Calculated properties

Calculations on Ta8Os (I4/mmm) with r2SCAN yield a net spin moment of 0.00 Bohr magnetons per atom.
With r2SCAN, we obtain for the (321) Ni3Ca2Si5 surface (No. 72) (no spin) a workfunction of 4.00 eV.
With PBEsol, we obtain for Ag32ZrSc31 (No. 229) a density ρ of 6.61 g/cm3, an energy relative to the most stable decomposition products of 8 meV per atom and a total DOS at the Fermi energy of 0.83 per eV per atom.
With r2SCAN+U, we obtain for Mn3NiMgO8 (No. 166) a net spin moment of 0.54 Bohr magnetons per atom.
Calculations on HgSnAs2 (I-42d) with r2SCAN+rVV10 yield a volume per atom of 28.1 Å^3/atom.
With r2SCAN, we obtain for the (100) TiPbO3 surface (No. 38) an E_surf of 0.82 J/m2.
Calculations on BiAl2Se4 (P4/nnc) with HSEsol yield a calculated minimum direct band gap of 3.03 eV, a calculated E_gap with SO coupling of 2.12 eV, a density ρ of 5.16 g/cm3 and an energy relative to the most stable decomposition products of -29 meV per atom.
Calculations on SnAg3As7 (No. 11) with HSE06 yield a valence-band Nv*K* at the HSE06 level of 1.8, a minimum effective mass of holes over all directions at the HSE06 level of 0.60 mₑ, a mh* in the heaviest direction (HSE06) of 0.98 mₑ, a minimum vertical separation between the two highest valence bands near the VBM (HSE06) of 0.10 eV, an assured Nv*K* for holes (HSE06) of 1.8 and an assured hole density-of-states effective mass (HSE06) of 1.14 mₑ.
With r2SCAN, we obtain for the (100) W2CuLaO8 surface (No. 2) a molecular H2 adsorption energy (DFT, r2SCAN) of -0.22 eV.
Calculations on Pd3NaSi2 (No. 44) with r2SCAN yield a volume per atom of 16.3 Å^3/atom.
With r2SCAN, we obtain for Zn5Fe2 (No. 127) a formation energy from the elements of 0.02 eV atom⁻¹.
With r2SCAN+rVV10, we obtain for PrCd2Sb (P4/mmm) a volume per atom of 25.6 Å^3/atom.
Calculations on the (10-12) surface of Hf2PbB (P63/mmc) with r2SCAN yield a workfunction of 3.42 eV.
With r2SCAN+rVV10, we obtain for the (100) Sn2ZnBeAs4 surface (No. 82) an E_surf of 0.96 J/m2.
Calculations on HgLa3O2 (No. 71) with r2SCAN yield a volume per atom of 23.5 Å^3/atom.
Calculations on SnZnNi (No. 216) with r2SCAN yield a net spin moment of 0.00 Bohr magnetons per atom.
With r2SCAN, we obtain for MgPb2O5 (No. 63) a formation energy from the elements of -1.43 eV atom⁻¹.
Calculations on Ta2FeS6 (No. 8) with r2SCAN+rVV10 yield a formation energy from the elements of -0.95 eV atom⁻¹.
Calculations on carbon at an interstitial site in Ni15Co4Ge (No. 123) with r2SCAN yield a binding energy (BE) of one additional C atom of -1.03 eV, a ΔV_rel(C_i) of 6.2 Å3 and a difference in total cell magnetic moment (with minus without one interstitial C atom) of -2.36 Bohr magnetons.
Calculations on Zn3TeSe2 (No. 9) with an optimally tuned hybrid (PBE-based) yield an optimally tuned αSR of 35.9 % and a second central moment of the Wannier function used in the tuning procedure of 3.43 Å².
With r2SCAN, we obtain for Cu2LiF5 (No. 63) a net spin moment of 0.00 Bohr magnetons per atom.
With DD-r2SCANH with spin-orbit coupling, we obtain for double perovskite UMgSr2O6 a calculated band gap of 4.80 eV.
With r2SCAN, against HSE06's band edges, we obtain for tin at the selenium position in Be4Te3Se (No. 115) a donor ionization energy of 2.04 eV, an acceptor transition level relative to the valence band maximum of 1.45 eV and a depth of the defect's deepest level from the nearer band edge of 1.17 eV.
Calculations on the (001) Ga2Cr surface (No. 139) (slab: large) with RPBE yield a ΔE_H (RPBE) of 0.06 eV, an adsorption energy of OH calculated with the RPBE functional of -0.125 eV and an energy of adsorption of H minus that of OH using the Hammer–Hansen–Nørskov revised PBE (RPBE) functional of 0.18 eV.
Calculations on WCaF6 (No. 148) with r2SCAN yield a volume per atom of 16.9 Å^3/atom.
Calculations on NbPSe (No. 71) with r2SCAN yield a bulk modulus B of 133 GPa.
With HSE06, we obtain for LaGaTe2 (R-3m) a calculated minimum direct band gap of 1.90 eV and a calculated E_gap with SO coupling of 0.81 eV.
With r2SCAN+rVV10, we obtain for pyrite-type RuS2 (No. 205) a bulk modulus B of 189 GPa.
With band alignment in G0W0 (on r2SCAN's bands), we obtain for the (10-1) alpha-Hf2O9P2 surface (No. 12) an E_vac − E_VBM (G0W0, lowest-energy surface) of 9.16 eV and a depth of the G0W0 conduction band minimum below the vacuum level at the most stable surface of 1.08 eV.
Calculations on the (110) Sc5Sb4S surface (No. 139) with r2SCAN yield an E_surf of 0.47 J/m2.
With r2SCAN, we obtain for the (310) CuMnZr4 surface (No. 97) an E_surf of 1.68 J/m2.
With HSE06, we obtain for CaBiTaO5 (Pbca) a calculated minimum direct band gap of 4.38 eV, a density ρ of 7.35 g/cm3 and an energy relative to the most stable decomposition products of 22 meV per atom.